gaseous GaMe2(CH2tBu), name: dimethyl(neopentyl)gallium; binary-encounter-Bethe (BEB) theory on Hartree-Fock orbitals with an ωB97M-V threshold (remark: not checked against measurements); k_ion (Maxwellian electrons, kBT = 2 eV) 4.5e-16 m³/s; k_ion (Maxwellian electrons, kBT = 3 eV) 3.8e-15 m³/s; k_ion (Maxwellian electrons, kBT = 5 eV) 2.6e-14 m³/s; k_ion (Maxwellian electrons, kBT = 10 eV) 1.5e-13 m³/s
gaseous BMe(OMe), name: methoxo(methyl)boron; binary-encounter-Bethe (BEB) theory on Hartree-Fock orbitals with an ωB97M-V threshold (remark: not checked against measurements); k_ion (Maxwellian electrons, kBT = 2 eV) 4.4e-16 m³/s; k_ion (Maxwellian electrons, kBT = 3 eV) 2.4e-15 m³/s; k_ion (Maxwellian electrons, kBT = 5 eV) 1.2e-14 m³/s; k_ion (Maxwellian electrons, kBT = 10 eV) 6.1e-14 m³/s